Simulation summary

When a surface Mo atom (bonded to O and 10 Mo, and to F of the adsorbate; 1.2 Å below the adsorbate-free surface's top heavy atom; one of 3 alike) beside reacted ClF3 (split into Cl (on Mo) and 3 × F (on Mo)) on Mo(110)-(2×1) with 0.5 ML of O in threefold hollow sites (θ = 0.89 nm⁻²) is calculated with r²SCAN ΔSCF on r²SCAN+rVV10 geometries (remark: its lab check passed, but had no case like this; other products may be lower), the Mo 3d5/2 core-level binding energy (CLBE, Fermi-level reference, aligned to one measured peak) is 228.21 eV, the Mo 3d5/2 core-level shift with respect to the substrate line is 0.31 eV, the initial-state contribution to the Mo 3d5/2 core-level shift relative to the substrate peak is 0.42 eV and the ΔBE_final(Mo 3d5/2) vs. substrate peak is -0.11 eV.

We ran PBEsol ΔSCF on r²SCAN geometries on a Mo atom (bonded to 1 O at 2.07 Å and 8 Mo at 2.58 to 3.23 Å; 2.5 Å from the defect's centre; in the electrode's outer plane) at an O vacancy (1.2 Å outside the electrode's outer plane) in a stack of Mo(110)–amorphous Al₂O₃–Mo(110) junction with O added at an areal density of 6.2 nm⁻² (remark: atoms' shifts narrowly missed their lab check; one small model of the interface; the stack has a lower, rebuilt form) and found that its Mo 3d5/2 XPS peak position in binding energy (E_F = 0, calibrated to one measured peak) is 228.08 eV, its Mo 3d CLS vs. the average BE in the defect-free electrode interior is -0.05 eV, its initial-state part of ΔE_B(Mo 3d) w.r.t. the mean E_B of interior electrode sites with the defect absent is 0.00 eV and its screening contribution to the Mo 3d binding-energy shift, referenced to the average inside the electrode of the defect-free stack is -0.05 eV.

When a Mo atom (bonded to 1 O at 2.23 Å, 9 Mo at 2.65 to 3.32 Å and 1 Al at 2.71 Å; bonded to the added Al; in the electrode's outer plane) at Al on Mo's site (in the electrode's outer plane) in a stack of monoclinic HfO2(010) between Mo(110) electrodes is calculated with LAK ΔSCF on r²SCAN geometries (remark: atoms' shifts narrowly missed their lab check; one small model of the interface), the Mo 3d5/2 XPS peak position in binding energy (E_F = 0, calibrated to one measured peak) is 228.13 eV and the Mo 3d CLS vs. the average BE in the defect-free electrode interior is -0.05 eV.